K2YP2S7 (C2) was studied in r2SCAN+rVV10, where its nearest neighbours (P–S) equals 1.99 Å, its nearest neighbours (Y–S) equals 2.79 Å and its nearest neighbours (K–S) equals 3.17 Å. CdGaSbO5 (C2/c) was studied in r2SCAN, where its nearest neighbours (Ga–O) equals 1.83 Å, its nearest neighbours (Sb–O) equals 1.97 Å and its nearest neighbours (Cd–O) equals 2.28 Å. Within r2SCAN, MgAg2Ga4 (Imm2) is found to have a nearest neighbours (Ga–Ga) of 2.56 Å, a nearest neighbours (Ag–Ag) of 2.73 Å and a nearest neighbours (Mg–Ag) of 2.83 Å. Within r2SCAN, TlMgRu2O8 (C2/m) is found to have a nearest neighbours (Ru–O) of 1.73 Å, a nearest neighbours (Mg–O) of 2.04 Å and a nearest neighbours (Tl–O) of 2.79 Å. Sc2Pt2Al3Si (scandium platinum aluminum silicide) (Cm) was studied in r2SCAN, where its nearest neighbours (Pt–Si) equals 2.48 Å, its nearest neighbours (Pt–Al) equals 2.52 Å and its nearest neighbours (Sc–Pt) equals 2.74 Å. C20H20Cl2N2O4 (P-1) was studied in r2SCAN+rVV10, where its nearest neighbours (H–N) equals 1.06 Å, its nearest neighbours (C–H) equals 1.08 Å, its nearest neighbours (C–O) equals 1.24 Å, its nearest neighbours (C–N) equals 1.34 Å, its nearest neighbours (C–C) equals 1.38 Å and its nearest neighbours (C–Cl) equals 1.75 Å. Within r2SCAN, the Sc-Pd-Cu compound Sc3Pd4Cu (R-3m) is found to have a nearest neighbours (Sc–Pd) of 2.66 Å and a nearest neighbours (Pd–Cu) of 2.76 Å. La2Pt6ZnB (R-3m) was studied in r2SCAN, where its nearest neighbours (Pt–B) equals 2.11 Å, its nearest neighbours (Pt–Zn) equals 2.58 Å and its nearest neighbours (La–Pt) equals 3.05 Å. Within r2SCAN+rVV10, CH6BeCl3P (Pc) is found to have a nearest neighbours (C–H) of 1.09 Å, a nearest neighbours (P–H) of 1.39 Å and a nearest neighbours (Be–Cl) of 1.97 Å. Li2PaUO6 (R-3) was studied in r2SCAN, where its nearest neighbours (Li–O) equals 1.94 Å, its nearest neighbours (U–O) equals 2.16 Å and its nearest neighbours (Pa–O) equals 2.19 Å. Within r2SCAN+rVV10, RaH2Cl4 (Fddd) is found to have a nearest neighbours (H–Cl) of 1.55 Å and a nearest neighbours (Ra–Cl) of 3.22 Å. Ca8AuIn2 (C2/m) was studied in r2SCAN, where its nearest neighbours (Ca–Au) equals 3.08 Å and its nearest neighbours (Ca–In) equals 3.21 Å.